{"formula": "As₂Se₃ in non-crystalline form", "case": "reaction Se-Se + H2 → Se-H + H-Se of one molecule with one Se-Se bond, at one 2.37 Å bond picked as typical, with the attacked Se bonded to 1 Se and 1 As, and the leaving Se to 1 Se and 1 As at an angle of 101° to the bond", "xc": "r2SCAN on r2SCAN+rVV10 geometries", "remark": "barely checked against measurements; a learned potential made the glass; other bonds change too; probably about 0.2 eV too low, to judge by coupled cluster on molecules", "E(TS) − E(free molecule) − E(empty glass) [eV]": 1.98, "barrier height from the molecule's lowest-energy configuration adjacent to the bond [eV]": 1.82}